Computed values

pseudomorphic Fe on bare TiC(100), 2 monolayers by r²SCAN+rVV10 → work function 4.00 eV, min. distance, first deposited layer to substrate carbon atoms 1.90 Å, Bader charge per atom in the first layer 0.05 e, absolute Hirshfeld spin moment per atom of the top layer 3.18 μ_B, d-band center of the topmost atomic layer (EF = 0) -1.11 eV